Computed values

| crystal | system | theory | remark | mean Cl-Co ICOHP (added Cl bonded to 2 Co) [eV] | mean Cl-Co bond order ICOBI (added Cl bonded to 2 Co) |
|---|---|---|---|---|---|
| initially clean Co(0001) after adsorption of 19.0 Cl atoms per nm² | 0.63 nm² cell | r2SCAN+rVV10 | a lower structure may exist; a rebuilt layer, which a real surface needn't reach; from a provisional projection | -2.13 | 0.39 |